compound	system	theory	remark	result
hydroxylated (-111) face of monoclinic-phase HfO₂ bearing 2.3 terminal and 2.3 bridging OH groups per square nanometer	C atom (bonded to 3 H and C) of intact adsorbed EtI, surface coverage 0.76 nm⁻²	PBEsol ΔSCF on r²SCAN+rVV10 geometries	not checked against measurements	core-level C 1s binding-energy shift (relative to C bonded to 3 H and C in gaseous EtI) -1.00 eV
V_O with 2 added H near the a-Al₂O₃/a-In₃GaZn₂O₈ interface	at a depth of 0.4 Å in amorphous Al₂O₃ from interface 2	HISS	one site in one model; a nearby site is lower; a lower state of another sort isn't counted; includes a wider rearrangement of the stack; a lower structure may be missing; the passivant doesn't stay bonded at the defect; the defect moves or rebonds away from this site; its depth differs with its charge; not checked against measurements	binding energy of 2 H relative to free atoms (positive = bound), with the Fermi level at the valence band maximum of amorphous In₃GaZn₂O₈ 9.89 eV; E_bind(2 H) referenced to free atoms, positive for binding, at E_F = midgap of a-In₃GaZn₂O₈ 6.71 eV
bond-breaking step that turns adsorbed AlFI₂ into adsorbed AlI₂ plus fluorine adatom on Al/Ir-terminated IrAl(110)	-	rev-vdW-DF2	this method puts whole depositions too far uphill	energy change of the surface reaction, each species adsorbed on its own 1.37 eV
dissociation of adsorbed CH₂NCH into CHNCH* and H* on Si-terminated CoSi₂(111)	-	rev-vdW-DF2	-	C–H distance in the transition state, breaking bond 1.64 Å; magnitude of the TS imaginary frequency with the slab atoms held fixed 529 cm^-1; net QTAIM charge on the adsorbate in the transition state -1.40 e; zero-point energy correction to the forward activation energy -0.16 eV
gaseous Ni(acac)2	name: bis(acetylacetonato)nickel	ωB97M-V//ωB97X-D3(BJ)	not checked against measurements; the double hybrid and the other functionals disagree; a ground state's spin is unsure; spin-contaminated	vertical electron affinity (VEA) 0.35 eV; AEA 0.95 eV
hydroxylated wurtzite ZnO(0001) surface at a bridging OH coverage of 5.6 nm⁻²	band of the O-H stretch of OH bonded to Mo and Zn (one mode per cell) at the reacting site after the step O-H* + MoO2Cl2 → O-MoO2Cl* + HCl, computational cell 1.1 nm² in area	rev-vdW-DF2	such values missed their lab check in r2SCAN+rVV10; the slab has an unscreened polarization field; the product may have lower forms	harmonic wavenumber 3614 cm^-1
the gas-phase reaction MgCl(SH) → MgCl + SH	-	PBE0-D3(BJ)	not checked against measurements	enthalpy of bond dissociation at 298 K 334.3 kJ/mol; ΔrS(298 K, 1 bar) 128 J/(mol K)
Si(111) with one H bonded to every outermost Si atom	etch step (*Si)SiH2F → *SiF + SiH2(g) (SiH2 leaving), periodic surface cell, 1.15 nm² in area	HSE06-D3(BJ)//r²SCAN+rVV10	r2SCAN+rVV10 missed its lab check on barriers; the products lie above the transition state; the saddle covers only part of the step	E_a 2.59 eV
bare Mo(110) surface	C atom (in C2H6Ga; bonded to 3 H and Ga, and to Mo of the surface) of the adsorbed product of the step GaMe3 → GaMe2* + Me*, surface coverage 0.89 nm⁻²	r²SCAN on r²SCAN+rVV10 geometries	the product may have lower forms	Bader effective charge of carbon in the ground state -0.48 e; Q_Bader of C (final state, incl. core-hole charge) -1.25 e; Bader electrons gained by the adsorbate upon core-hole creation (overestimates the charge transfer) 0.64
amorphous In-Zn mixed oxide with a molar In-to-Zn ratio of 1:1	In atom (neighbours O at 2.07, 2.09, 2.10 and 2.23 Å; H at 1.95 Å; nearest metal In at 3.11 Å; 1.95 Å from the defect) at interstitial H (charge -1; as H on metal; nearest metals In at 2.0 Å, In at 2.0 Å, Zn at 2.8 Å, In at 2.9 Å and In at 3.8 Å)	r²SCAN ΔSCF	not checked against measurements; a learned potential made the glass; usually not the lowest form at this charge; without the cell's charged background, about 0.2 eV higher per unit of positive charge	core-electron binding energy shift ΔCEBE of In 3d from the In mean in the defect-free film -0.06 eV
a-Al₂O₃-coated a-InGa₃Zn₂O₈	O atom (bonded to 1 H at 0.98 Å, 1 Ga at 1.84 Å and 1 Zn at 1.99 Å; bonded to the added H; 1.7 Å into the amorphous InGa3Zn2O8 from the interface) at a Ga vacancy with added 2 H (charge -1; 2.4 Å into the amorphous InGa3Zn2O8 from the interface) in a stack	HSE06 ΔSCF	atoms' shifts narrowly missed their lab check; one small model of the interface; includes a wider rearrangement of the stack	change in the same atom's O 1s binding energy on introducing the defect 0.72 eV
pristine Ru(0001)	reaction SiH(NMe2)3 → Si(NMe2)3* + H* (SiH(NMe2)3 = tris(dimethylamino)silane), 1.01 nm² of surface per supercell	optB88-vdW//r²SCAN+rVV10	not checked against measurements	ΔE_r for forming the adsorbed products from the non-interacting reactants -3.07 eV